With r²SCAN+rVV10, we obtain for the band of the bend of NH bonded to two Si (mixed with the antisymmetric Si-N stretch of NH bonded to two Si; the lower in wavenumber of 2 such; one mode per cell) at the reacting site after the step Ru(chd)(CO)3 → Ru(chd)(CO)2* + CO (chd = 1,3-cyclohexadiene) on β-Si3N4(0001) with 6.0 NH2 and 6.0 NH per nm² (1.5 nm² cell) (remark: the product may have lower forms) an assigned motion's contribution to the vibrational band of 69 %.

With r²SCAN+rVV10, we obtain for the band of the rock of CH3 bonded to Si (mixed with the antisymmetric Si-C stretch of CH3 bonded to Si; the 3rd highest in wavenumber of 3 such; 2 modes per cell) at the reacting site before the step O-SiMe3* + TiCl4 → O-TiCl3* + SiMe3Cl (earlier: SiMe3(NMe2) binds at O-H and loses NMe2 as HNMe2) on hydroxyl-terminated α-Al₂O₃(0001) (15.3 μ-OH/nm²) (in-plane cell area of 1.4 nm²) an assigned motion's contribution to the vibrational band of 48 %.

With r²SCAN+rVV10, we obtain for the band of the rock of CH3 bonded to N (the highest in wavenumber of 3 such; one mode per cell) at the reacting site before the step SiMe3* → SiMe2* + Me* (earlier: SiMe3(NMe2) dissociates at its bond to NMe2) on bare Ru(0001) (1.0 nm² cell) an assigned motion's contribution to the vibrational band of 74 %.

With r²SCAN+rVV10, we obtain for the band of the bend of OH bonded to Hf and Si (mixed with the torsion of OH bonded to B; the lower in wavenumber of 2 such; one mode per cell) at the reacting site after the step B-O-H* + Hf(NMe2)4 → B-O-Hf(NMe2)3* + HNMe2 (earlier: BCl3 binds at O-H and loses Cl as HCl, then H2O replaces the grafted group's Cl with OH, releasing HCl (twice)) on α-cristobalite SiO2(101) with 4.9 single silanols per nm² (1.6 nm² cell) (remark: the product may have lower forms; less sure, as it couples to atoms that were held) an assigned motion's contribution to the vibrational band of 37 %.

With r²SCAN+rVV10, we obtain for the band of the wag of H bonded to Ru and Si (one mode per cell) at the reacting site after the step Si-H* + Ru(EtCp)(dmpd) → Si-Ru(EtCp)* + Hdmpd (dmpd = 2,4-dimethylpentadienyl) on Si(100)-(2×1), with one H on each dimer atom (1.2 nm² cell) (remark: the product may have lower forms) an assigned motion's contribution to the vibrational band of 69 %.

Calculations on the band of the skeletal bend at CH bonded to two C and Ir (mixed with the C-C stretch of CH3 bonded to C; the lower in wavenumber of 2 such; one mode per cell) at the reacting site after the step Pt(MeCp)Me3 → Pt(MeCp)Me2* + Me* on bare Ir(111) surface (in-plane cell area of 1.0 nm²) with r²SCAN+rVV10 (remark: other bonds also changed, which the equation doesn't show; the product may have lower forms) yield an assigned motion's contribution to the vibrational band of 39 %.

With r²SCAN+rVV10, we obtain for the band of the skeletal bend at C bonded to Mo and O (mixed with the skeletal bend at Mo bonded to five C and O; the 2nd highest in wavenumber of 4 such; one mode per cell) at the reacting site after the step Mo(CO)6 → Mo(CO)5* + CO on hydroxylated m-HfO₂(-111) surface (OH coverage: 2.3 nm⁻² terminal, 2.3 nm⁻² bridging) (in-plane cell area of 1.3 nm²) (remark: the product may have lower forms) an assigned motion's contribution to the vibrational band of 40 %.

With r²SCAN+rVV10, we obtain for the band of the up-and-down vibration of H bonded to three Mo (mixed with the in-plane vibration of H bonded to three Mo; one mode per cell) at the reacting site before the step SiH3* → SiH2* + H* (earlier: SiH4 dissociates at its bond to H) on bare Mo(110) surface (in-plane cell area of 1.1 nm²) an assigned motion's contribution to the vibrational band of 63 %.